Calculated properties

We ran rev-vdW-DF2 on N2 adsorbed on Ru(0001) precovered with 1.9 (MeCp) per nm² (1.59 nm² cell) and found that its nearest-neighbour N_ads–Ru_surf distance is 1.94 Å and its adsorbate N–N bond length is 1.13 Å.

We ran r2SCAN+rVV10 on HNMe2 on bare RuO₂(110) (coverage 0.85 per nm², intact) (remark: the slab's magnetism is unchecked; the slab's magnetism is probably much exaggerated) and found that its shortest interfacial N-Ru bond, adsorbate N to substrate Ru is 2.17 Å, its shortest N-H···O hydrogen bond length, from adsorbate H to acceptor O is 2.02 Å, its largest-magnitude change in C-N bond length on adsorption (signed) is 0.022 Å, its largest-magnitude change in N-H bond length on adsorption (signed) is 0.016 Å and its largest-magnitude change in C-H bond length on adsorption (signed) is -0.010 Å.